Simulation summary

Crystal, Space group, System, Functional, Remark, Result
iron zirconium oxide (Fe₂ZrO₅), Cmcm, "neutral missing oxygen atom (next to 2 Fe and 1 Zr), 48-atom cell", r2SCAN, "doubtful: the moment doesn't fit the electron count, so bands are partly filled on this k-mesh", total spin moment m_s of the cell 0.857 μB; largest atomic spin magnetic moment 3.972 μB
tantalum niobium phosphide (TaNbP₂), C2, -, HSE06, -, calculated occupied-unoccupied gap 0.000 eV
AuBiOS, Cmme, "nitrogen-on-oxygen substitution, 25% N", HSE06, -, DOS within ~0.4 eV of E_F 0.135 states/eV per atom
Al2Sn4O11, P-1, -, rev-vdW-DF2, -, average volume per atom 13 Å3/atom
Au-Ag-Cu compound AuAgCu₂, Pmmm, -, optPBE-vdW, -, DOS within ~0.4 eV of E_F 0.272 states/eV per atom
Sr-Pd-In-Ga compound Sr₂Pd₄In₃Ga, P-4m2, "potassium-on-strontium substitution, 1 in 8", HSE06, doubtful: it includes the strain energy of another functional's geometry, substitutional energy 1.6 eV
barium vanadium nickel arsenide (BaVNiAs₂), I-4m2, "(100)-oriented surface, 4.0 Å film", r2SCAN, -, calculated energy gap 0.4 eV
Hg₄S₃Se, Pm, -, r2SCAN, -, lattice constant a 6.924 Å; lattice constant b 4.233 Å; lattice constant c 7.344 Å; calculated density 7.542 g/cm3; mean nearest-neighbor separation 2.578 Å; average bond length from Se to its 4 closest atoms 2.662 Å
CaIrNiP2, I-4m2, "As substituting for P, 1 in 10", r2SCAN, -, lattice constant a 4.014 Å; lattice constant c 9.598 Å; average bond length at the dopant site (5 nearest neighbors) 2.493 Å; volume change per atom 2.369 %
LaCoBN(100) surface, P4/nmm, 16.6 Å film, r2SCAN, -, calculated energy gap 0.0 eV
Sc2Si3, Fdd2, "Ta substituting for Sc, 1 in 12", PBEsol, -, substitutional energy 1.0 eV
Hf-Au-Zn compound Hf₄AuZn₃, Pmm2, "titanium-on-hafnium substitution (next to 2 Au, 6 Hf and 5 Zn), 1 in 16", r2SCAN, -, DOS within ~0.4 eV of E_F 0.793 states/eV per atom